formula & symmetry & case & method & remark & result \\
\hline
Sr$_2$AsAt & #166 & - & DFT-PBEsol & - & elastic constant C44 17.45 GPa; Poisson's ratio (Hill average) 0.249; longitudinal speed of sound in a polycrystal 3.125 km/s; transverse speed of sound in a polycrystal 1.805 km/s; elastic Debye temperature 180.8 K \\
Mg3VO4 & Pm-3m & neutral O vacancy (next to 6 Mg), 32-atom cell & DFT (r2SCAN) & - & net spin moment of the cell 0.001 μB; largest spin moment on one atom 2.554 μB \\
Mg5Pd & P31m & neutral Mg vacancy (next to 10 Mg and 2 Pd), 72-atom cell, Mg-rich & hybrid DFT (HSE06) & doubtful: it includes the strain energy of another functional's geometry & formation energy 0.80 eV \\
Ag$_2$CaS$_2$ & #164 & - & DFT (r2SCAN) & - & computed widest gap near the Fermi level 1.271 eV; computed gap between filled and empty levels 1.271 eV \\
Al$_4$Ni$_3$Pt & #139 & In incorporated on the Al sublattice, sublattice concentration 1/16 & hybrid DFT (HSE06) & - & substitution energy 1.45 eV \\
Cr$_8$W & #139 & - & PET-OMat-S (machine-learned potential) & - & elastic constant C44 99.25 GPa; Poisson's ratio (Hill average) 0.270; longitudinal speed of sound in a polycrystal 6.405 km/s; transverse speed of sound in a polycrystal 3.596 km/s; elastic Debye temperature 518.3 K \\
Ga5N2P2As & Imm2 & (100) surface, 7.3 Å film & DFT (LDA) & doubtful: it includes the strain energy of another functional's geometry & surface energy 0.96 J/m2 \\
Ga$_4$Ni$_3$Sr$_3$ & #160 & neutral Ga vacancy (6-fold site), vs. pure elements, 30 atoms/cell & vdW-DF-cx & doubtful: it includes the strain energy of another functional's geometry & formation energy 1.97 eV \\
TiSc$_4$As$_5$ & #87 & - & hybrid DFT (HSE06) & - & density of states within about 0.4 eV of the Fermi level 0.264 states/eV per atom \\
AgCo & #164 & Pd incorporated on the Ag sublattice, sublattice concentration 1/18 & DFT-PBEsol & - & density of states within about 0.4 eV of the Fermi level 0.708 states/eV per atom; spin polarisation near the Fermi level -54.63 %; net spin moment of the cell 31.02 μB; largest spin moment on one atom 1.805 μB \\
Mo$_3$VNb (001) & #63 & film thickness 4.4 Å & DFT (r2SCAN) & - & density of states within about 0.2 eV of the Fermi level 1.081 states/eV per atom \\
Cu$_4$CdCaO$_6$ & #25 & - & SevenNet-0 (machine-learned potential) & - & bulk modulus 73 GPa \\
RuWGe$_2$ & #225 & neutral Ru vacancy, vs. pure elements, 32 atoms/cell & r2SCAN+SOC & - & formation energy 1.18 eV \\
PbCs$_2$Cl$_2$At$_2$ (100) & #139 & film thickness 11.3 Å & HSEsol & - & ionization potential 5.76 eV \\
SmNaSe$_2$ (11$\bar{2}$0) & #166 & film thickness 4.2 Å & DFT (r2SCAN) & - & magnetic moment 1.25 μB/atom \\
ZrPd2Cu & - & (100) film, about 8 Å thick ({110} on the underlying tetragonal axes), with Ni for the outermost Cu & hybrid DFT (HSE06) & - & computed band gap 0.00 eV \\
B$_4$CO$_4$ & #82 & - & MACE-MPA-0 (machine-learned potential) & - & elastic constant C44 210.6 GPa; Poisson's ratio (Hill average) 0.177; longitudinal speed of sound in a polycrystal 12.23 km/s; transverse speed of sound in a polycrystal 7.667 km/s; elastic Debye temperature 1315 K \\
Co$_4$VHf & #216 & - & DFT-PBEsol & - & density of states within about 0.4 eV of the Fermi level 1.613 states/eV per atom; spin polarisation near the Fermi level -11.79 %; largest spin moment on one atom 0.433 μB \\
Ta3In & P4/mmm & - & DFT-PBEsol & - & bulk modulus 170 GPa \\
Nb$_2$Ta (010) & #65 & film thickness 6.9 Å & DFT-PBEsol & - & surface energy 2.51 J/m2 \\
RuZn3 & - & (100) film, about 7 Å thick, with Li for the outermost Zn & DFT (r2SCAN) & - & magnetic moment 0.21 μB/atom \\
HfIrCoIn & Imm2 & - & SevenNet-0 (machine-learned potential) & - & volume 16.5 Å³/atom \\
K$_4$TlCs$_3$S$_4$ & #6 & - & DFT (r2SCAN) & doubtful & electron effective mass 1.58 m_e \\
Zn$_5$CdS$_5$Se & #8 & neutral S vacancy (site 2 of 5), vs. pure elements, 36 atoms/cell & DFT-PBEsol & - & formation energy 3.53 eV \\